| compound | case | method | remark | result |
|---|---|---|---|---|
| NH2NH* dissociation to NHNH* + H* over ε-TaN(10-11) with N termination | - | RPBE//rev-vdW-DF2 | not checked against measurements | ΔrE for separately adsorbed species -1.50 eV |
| pristine Ru(0001) | reaction MoO2Cl2 → MoOCl2* + O* at a full inhibitor layer of 3-hexyne (bound by hexyne → C6H9* + ½ H2; 3.2 per nm²), cell footprint 1.57 nm² | optB88-vdW//r²SCAN+rVV10 | not checked against measurements; the inhibitors move aside, over an unknown barrier | reaction energy from the separated reactants to the adsorbed products -0.54 eV |
| amorphous Al2O3 with 7.2×10¹⁴ OH/cm² | reaction [C4H9O3P]H* + MoF6 → [C4H9O3P]MoF5* + HF at a full inhibitor layer of butylphosphonic acid (bound by BuPO3H2 + OH* → PC4H10O3* + H2O; 5.4 per nm²), less one molecule per cell,, cell footprint 1.11 nm² | HSE06-D3(BJ)//r²SCAN+rVV10 | not checked against measurements; one patch of a glass that a learned potential made; the reference layer relaxed to a lower form; the slab has a lower form | reaction energy to the fully separated products, referenced to the separated reactants -0.53 eV |
| F-covered Ge(111) | reaction H2(g) + F* → H* + HF(g) (exchange with a surface group; the two bonds swap partners) at a surface Ge atom, cell cross-section 1.25 nm² parallel to the surface | HSE06-D3(BJ)//r²SCAN+rVV10 with a ωB97M-V cluster correction | not checked against measurements; a state may be no true minimum | energy change from separated reactants to products still adsorbed on the surface -0.21 eV; E_des of the gaseous product 0.23 eV |
| elementary step Ti(C2H5)Br3(ads) + H(ads) → TiBr3(ads) + C2H6(ads) on the Al-terminated (110) surface of Al3Ti | - | RPBE//rev-vdW-DF2 | this method puts whole depositions too far uphill; the program warned about an electronic state | ΔrE for separately adsorbed species -0.88 eV |
| dissociation of adsorbed CH2CO into adsorbed CHCO and H on Mo(110) | - | r²SCAN+rVV10//rev-vdW-DF2 | not checked against measurements | ΔrE for separately adsorbed species -0.65 eV |
| amorphous SiO2 with 4.1×10¹⁴ OH/cm² | reaction O-H* + Hf(NMe2)4 → O-Hf(NMe2)3* + HNMe2 (Hf(NMe2)4 = tetrakis(dimethylamido)hafnium) at a full inhibitor layer of butylphosphonic acid (bound by BuPO3H2 + OH* → PC4H10O3* + H2O; 3.4 per nm²), less one molecule per cell,, cell footprint 1.45 nm² | optB88-vdW//r²SCAN+rVV10 | not checked against measurements; one patch of a glass that a learned potential made; the slab has a lower form | reaction energy from the separated reactants to the adsorbed products -1.44 eV |
| hydroxylated monoclinic ZrO2(-111) with 4.5 bridging OH nm⁻² | reaction O-H* + MoO2Cl2 → O-MoO2Cl* + HCl at a full inhibitor layer of bis(dimethylamino)dimethylsilane (bound by SiMe2(NMe2)2 + H* → SiC4H12N* + C2H7N; 2.3 per nm²), cell footprint 1.33 nm² | optB88-vdW//r²SCAN+rVV10 | not checked against measurements; other bonds change too; the reference layer relaxed to a lower form | reaction energy to the fully separated products, referenced to the separated reactants 0.80 eV |
| CH2C(CH2)NCCHN* → CH2C(CH2)NC* + HCN* reaction on nickel-terminated δ-Ni2Si(100) (axes b < a < c) | - | r²SCAN+rVV10//rev-vdW-DF2 | not checked against measurements | ΔrE for separately adsorbed species 0.15 eV |
| Ge(001)-2×1:H with one Ga substituent at the partner site of the first atom's dimer | reaction H* + H* → H2(g) (recombinative desorption) at neighbouring atoms of two dimers in one row (Ge-H and Ge-H), H-free Ga, 2.56 nm² cell | HSE06-D3(BJ)//r²SCAN+rVV10 | not checked against measurements | reaction energy to the separated products 1.53 eV; pre-desorption reaction energy (to adsorbed products) 1.43 eV; E_des of the gaseous product 0.10 eV |
| elementary step SiH3SiH* → SiH3* + SiH* on Si-terminated RhSi(011) in the MnP structure (b < a < c setting) | - | rev-vdW-DF2 | not checked against measurements | ΔrE for separately adsorbed species -0.40 eV |
| SiBr4(ads) → SiBr3(ads) + Br(ads) on TiSi(210) (Si termination, b < c < a setting) | - | RPBE//rev-vdW-DF2 | not checked against measurements | ΔrE for separately adsorbed species -1.55 eV |
| dissociation of adsorbed CH3C(CH)O into adsorbed CH3C(C)O and H on Cu(111) | - | rev-vdW-DF2 | not checked against measurements | ΔrE for separately adsorbed species 0.83 eV |
| decomposition of chemisorbed or physisorbed CHOH to surface-bound COH and H on Al/Ni-terminated NiAl(110) | - | r²SCAN+rVV10//rev-vdW-DF2 | not checked against measurements | ΔrE for separately adsorbed species -0.10 eV |
| clean (100) surface of TiN | reaction [C6H5N]H* + MoF6 → [C6H5N]MoF5* + HF at a full inhibitor layer of aniline (bound by aniline → C6H6N* + ½ H2; 4.5 per nm²), less one molecule per cell,, cell footprint 1.78 nm² | r²SCAN+rVV10 | not checked against measurements | reaction energy to the fully separated products, referenced to the separated reactants -2.87 eV |
| amorphous SiBCN with 8% H (modelled as Si28B24N54C8H10) | reaction B-N + H2 → B-H + H-N of one molecule with one B-N bond, at one 1.46 Å bond picked for a low transition state, with the attacked B bonded to 1 N and 2 C, and the leaving N to 1 B and 2 Si at angles of 98° and 130° to the bond | rev-vdW-DF2 on r²SCAN+rVV10 geometries | the same calculation in r2SCAN+rVV10 missed its lab check on reaction energies; the glass is a bond-switching model; this glass's gap and easiest reactions may be those of defects; the attacked bond doesn't fully break | ΔrE relative to the infinitely separated molecule and glass, negative if exoergic -0.57 eV |
| amorphous La2Si2O7 | reaction Si-O + H2O → Si-OH + H-O of one molecule with one Si-O bond, at one 1.59 Å bond picked for a low transition state, with the attacked Si bonded to 4 O, and the leaving O to 1 Si and 2 La at angles of 105° and 141° to the bond | r²SCAN+rVV10 | this method missed its lab check on reaction energies; a learned potential made the glass; other bonds change too; the search is unsure in glasses with a metal; the attacked bond doesn't fully break | ΔrE relative to the infinitely separated molecule and glass, negative if exoergic -0.43 eV |
| the reaction SiH3OC(CH3)(CHC(CH3)(O))* → acac* + SiH3* on Co/Si-terminated CoSi2(110) | acac: acetylacetonate | rev-vdW-DF2 | not checked against measurements; a lower, chelated state may have been missed | ΔrE for separately adsorbed species -0.77 eV |
| the reaction SiHBr2* → SiHBr* + Br* on Si-terminated Mo3Si(110) | - | optB88-vdW//rev-vdW-DF2 | not checked against measurements | ΔrE for separately adsorbed species -0.01 eV |
| otherwise H-terminated Si(110) | reaction SnH3* → SnH* + H2(g) (elimination from an adsorbed fragment; the group's H leaves with one of its own H atoms) at two bonded surface atoms (Si-SnH3 and Si-H), cell cross-section 1.25 nm² parallel to the surface | rev-vdW-DF2//r²SCAN+rVV10 | not checked against measurements; the surface rearranged as it relaxed | reaction energy to the separated products 0.34 eV; pre-desorption reaction energy (to adsorbed products) 0.26 eV; E_des of the gaseous product 0.08 eV |
| amorphous HfO2 with 6.7×10¹⁴ OH/cm² | reaction O-H* + SiMe2(tBu)(NMe2) → O-SiMe2(tBu)* + HNMe2 (SiMe2(tBu)(NMe2) = (tert-butyl)(dimethylamino)dimethylsilane), cell footprint 1.19 nm² | optB88-vdW//r²SCAN+rVV10 | not checked against measurements; one patch of a glass that a learned potential made | reaction energy from the separated reactants to the adsorbed products -1.50 eV; reaction energy to the fully separated products, referenced to the separated reactants -1.03 eV; product desorption energy 0.47 eV |
| pristine Co(0001) | reaction Ru(EtCp)2 → Ru(EtCp)* + EtCp* (Ru(EtCp)2 = bis(ethylcyclopentadienyl)ruthenium), cell footprint 0.84 nm² | rev-vdW-DF2//r²SCAN+rVV10 | not checked against measurements | energy of the adsorbed products relative to the separated reactants, with surface annealing -1.90 eV |
| a-MoO3 surface (4.1 OH nm⁻²) representing the native oxide of molybdenum | reaction C6H6N* + H* → aniline at a full inhibitor layer of aniline (bound by aniline + OH* → C6H6N* + H2O; 2.7 per nm²), cell footprint 1.46 nm² | r²SCAN+rVV10 | this method missed its lab check on layers' densities and losses; a structure isn't fully relaxed; one patch of a glass that a learned potential made | ΔE_rxn to the separated products 0.67 eV |
| a-Si3N4 with an areal density of 4.3 per nm² for NH2 and 4.3 per nm² for NH | reaction Hf(NMe2)4 → HfC8H24N4* (in which the surface's N-Si bond parts; Hf(NMe2)4 = tetrakis(dimethylamido)hafnium), cell footprint 1.16 nm² | HSE06-D3(BJ)//r²SCAN+rVV10 | not checked against measurements; its edge-sharing tetrahedra may be unusually reactive; one patch of a glass that a learned potential made; other bonds change too; the slab has a lower form | energy of the adsorbed products relative to the separated reactants, with surface annealing -2.22 eV |